Calculated properties

Crystal	Theory	Enthalpy of reaction at 298 K [kJ mol⁻¹]
protolytic elimination of CH4 from SiF(CH3)3 + HF to form SiF2(CH3)2 in the gas phase	CCSD(T)//ωB97X-D3(BJ)	-157.5